First-principles data

With DFT-PBE, we obtain for LiCuCl2 (P3m1) a formation energy of -1.14 eV per atom.
Calculations on HfNbGe2O8 (P422) with DFT-PBEsol yield a formation energy of -2.37 eV per atom.
Calculations on In4As2PSb (P-42m) with PET-MAD-S 1.6 (machine-learned potential) yield a formation energy of -0.31 eV per atom.
Calculations on Hf2Zr4Ni3Pt3Ge6 (P-4m2) with DFT (LDA) (remark: doubtful: it includes the strain energy of another functional's geometry) yield a formation energy of -0.92 eV per atom.
With PBE+D2, we obtain for Mn2PAsS6 (Cm) (remark: doubtful: it includes the strain energy of another functional's geometry) a formation energy of -0.35 eV per atom.
With PET-OMat-S (machine-learned potential), we obtain for TiWMo2Al12 (P-1) a formation energy of -0.29 eV per atom.
Calculations on MgCdZnO3 (Cm) with DFT-r2SCAN yield a formation energy of -1.89 eV per atom.
With DFT-r2SCAN, we obtain for W3Si2Ge4 (Fmm2) (remark: doubtful: it includes the strain energy of another functional's geometry) a formation energy of 0.01 eV per atom.
With rVV10, we obtain for HfZr3Si4 (Pm) (remark: doubtful: it includes the strain energy of another functional's geometry) a formation energy of -0.78 eV per atom.
With PBE+D3(BJ), we obtain for InAlO3 (Cm) (remark: doubtful: it includes the strain energy of another functional's geometry) a formation energy of -2.17 eV per atom.
Calculations on IrPdSi2 (Pmn21) with DFT-PBE (remark: doubtful: it includes the strain energy of another functional's geometry) yield a formation energy of -0.60 eV per atom.
With SevenNet-l3i5 (machine-learned potential), we obtain for SnSe2 (Fd-3m) a formation energy of -0.34 eV per atom. In the lab, SnSe2 (P-3m1) shows a formation enthalpy of -124.7 kJ/mol (298 K).